Compound & Symmetry & Case & Functional & Remark & Result & observed \\
\hline
SrSmNiO$_{4}$ & I4mm & - & DFT (PBE) & 4f moments left out & net magnetic moment 0.00 μB/atom & - \\
NaGaGeAs2 & P63mc & - & DFT (r2SCAN) & - & formation energy -0.41 eV/atom & - \\
RbLa$_{3}$O$_{4}$Br$_{2}$ & P4/mmm & - & DFT (r2SCAN) & - & formation energy -3.22 eV/atom & - \\
YBiO$_{4}$ & Fddd & non-spin-polarized & r2SCAN+rVV10 & - & density 7.87 g/cm³; cohesive energy 5.24 eV/atom & - \\
Mn2Co4GaAl & P4/mmm & - & DFT (r2SCAN) & - & volume 11.4 Å³/atom & - \\
Lu$_{2}$O$_{2}$(SeO$_{3}$) & Cmc2$_{1}$ & - & DFT (r2SCAN) & - & formation energy -2.73 eV/atom & - \\
ZnAlSbTe & R3m & - & r2SCAN+rVV10 & - & net magnetic moment 0.00 μB/atom & - \\
ReO & Pm$\bar{3}$m & - & DFT (PBE) & - & density 14.63 g/cm³; energy above competing phases 680 meV/atom; cohesive energy 5.92 eV/atom; states at Fermi level 0.85 per eV per atom & - \\
Li$_{2}$LaGe & Fm$\bar{3}$m & - & DFT (r2SCAN) & - & net magnetic moment 0.00 μB/atom & - \\
LaBO3 & R-3c & - & DFT (PBE) & - & density 4.62 g/cm³; energy above competing phases 35 meV/atom; cohesive energy 7.02 eV/atom & LaBO3 (high-temperature monoclinic, P21/m): density 5.06 g/cm³ (directly measured density) \\
KTiCuAs2 & I-4m2 & - & r2SCANh & - & net magnetic moment 0.00 μB/atom & - \\
Na$_{2}$MgIn$_{2}$S$_{5}$ & R3m & - & DFT (r2SCAN) & - & density 3.71 g/cm³; energy above competing phases 30 meV/atom; cohesive energy 3.53 eV/atom & - \\
MgO$_{2}$H$_{2}$(O$_{2}$) & P2$_{1}$/c & non-spin-polarized & DFT (r2SCAN) & - & formation energy -1.05 eV/atom & - \\
CaFe$_{2}$O$_{5}$ & Pmmn & - & DFT (r2SCAN) & - & largest atomic moment 2.76 μB; magnetisation 0.00 T; lead of parallel spins over the best other order -71 meV per magnetic atom & - \\
Ruddlesden–Popper Rb$_{2}$La$_{2}$Ti$_{3}$O$_{10}$ & - & - & DFT (r2SCAN) & - & net magnetic moment 0.00 μB/atom & - \\
CsFeTiO$_{4}$ & Ima2 & - & r2SCAN+U & - & largest atomic moment 3.69 μB; magnetisation 0.00 T; lead of parallel spins over the best other order -213 meV per magnetic atom & - \\